DFT results

Formula	System	Functional	Remark	Molybdenum solute magnetic moment [μ_B]
Mo at the Σ11 (113)[1-10] STGB of Cu (fcc)	substitutional solute on the Cu site, 1.18 atoms nm⁻²	r2SCAN	the functionals differ on the solute's moment	1.00